Compound	Space group	Case	Theory	Result
Mn₂FePd₃ intermetallic	Cmmm, #65	+5.4% [100]/[001] shear strain	DFT-LDA	average DOS within approximately ±0.2 eV of the Fermi level 1.085 states/eV per atom; spin polarization near EF -21.05 %; maximum site-projected spin moment 3.254 μB; E(ε) − E(0) 13.21 meV/atom; τ 5.908 GPa
CoRu intermetallic	P4/mmm, #123	-	GGA-PBEsol	average DOS within approximately ±0.2 eV of the Fermi level 1.392 states/eV per atom; average Fermi velocity 4.022 10⁵ m/s; spin polarization near EF 14.53 %; polycrystalline shear modulus in the Voigt-Reuss-Hill approximation 177.3 GPa; isotropic Young's modulus in the Voigt–Reuss–Hill (VRH) scheme 444.6 GPa; elastic tensor component C11 533.6 GPa